DFT results

- an adlayer of atomic C on Sc/Si-terminated ScSi(010) (axes c < a < b), 1.16 nm² cell: optB88-vdW//rev-vdW-DF2 (remark: not checked against measurements; the surface itself rearranges; may be far too high, as forms that rebuild the surface were set aside) mean energy of formation per adsorbate from CH₄(g) and H₂(g) at 10.3 per nm² 1.97 eV
- surface-bound SiH on the (211) facet of rhodium, surface cell area 1.07 nm²: r2SCAN+rVV10//rev-vdW-DF2 (remark: lies above a mixture of thinner and denser layers in rev-vdW-DF2; the slab's lower magnetic state isn't used) mean energy of formation per adsorbate from SiH₄(g) and H₂(g) at 13.1 per nm² -1.79 eV
- an adlayer of atomic Ti on Si-terminated C54-TiSi2(111), 1.36 nm² cell: r2SCAN+rVV10//rev-vdW-DF2 (remark: not checked against measurements; lies above a mixture of thinner and denser layers in rev-vdW-DF2; the program warned about an electronic state) mean formation energy per adsorbate at 4.4 per nm², against Ti(s) -0.28 eV
- surface-bound HCOO on the (110) facet of molybdenum, surface cell area 1.12 nm²: rev-vdW-DF2 average formation energy ΔE_form per adsorbed species at 11.6 adsorbates/nm², with gaseous H₂O, CH₄ and H₂ as references 1.10 eV
- adlayer of CHC on the Si-terminated (110) surface of Mo₅Si₃, surface cell area 1.01 nm²: optB88-vdW//rev-vdW-DF2 (remark: not checked against measurements; the surface itself rearranges; at best metastable in rev-vdW-DF2; a forced packing, past saturation) mean energy of formation per adsorbate from CH₄(g) and H₂(g) at 12.9 per nm² 4.02 eV
- surface-bound CH₃C on the (101̄5) facet of ruthenium, surface cell area 1.35 nm²: RPBE//rev-vdW-DF2 mean energy of formation per adsorbate from CH₄(g) and H₂(g) at 0.7 per nm² 1.80 eV, mean energy of formation per adsorbate from CH₄(g) and H₂(g) at 3.0 per nm² 1.63 eV, mean energy of formation per adsorbate from CH₄(g) and H₂(g) at 4.4 per nm² 1.64 eV, mean energy of formation per adsorbate from CH₄(g) and H₂(g) at 5.9 per nm² 1.75 eV, mean energy of formation per adsorbate from CH₄(g) and H₂(g) at 7.4 per nm² 1.95 eV, mean energy of formation per adsorbate from CH₄(g) and H₂(g) at 8.9 per nm² 2.12 eV
- adlayer of Cp on Si-terminated NiSi₂(111), surface cell area 1.15 nm²: r2SCAN+rVV10//rev-vdW-DF2 (remark: not checked against measurements) mean energy of formation per adsorbate from CH₄(g) and H₂(g) at 0.9 per nm² 5.86 eV, mean energy of formation per adsorbate from CH₄(g) and H₂(g) at 1.7 per nm² 5.92 eV, mean energy of formation per adsorbate from CH₄(g) and H₂(g) at 2.6 per nm² 6.08 eV, mean energy of formation per adsorbate from CH₄(g) and H₂(g) at 3.5 per nm² 6.16 eV, mean energy of formation per adsorbate from CH₄(g) and H₂(g) at 4.3 per nm² 6.35 eV, mean energy of formation per adsorbate from CH₄(g) and H₂(g) at 5.2 per nm² 6.48 eV
- cyclopentadienyl on HfN(100) with mixed Hf–N termination, surface cell area 1.54 nm²: optB88-vdW//rev-vdW-DF2 (remark: not checked against measurements) mean energy of formation per adsorbate from CH₄(g) and H₂(g) at 0.6 per nm² 3.82 eV, mean energy of formation per adsorbate from CH₄(g) and H₂(g) at 1.3 per nm² 3.79 eV, mean energy of formation per adsorbate from CH₄(g) and H₂(g) at 1.9 per nm² 3.76 eV, mean energy of formation per adsorbate from CH₄(g) and H₂(g) at 2.6 per nm² 3.78 eV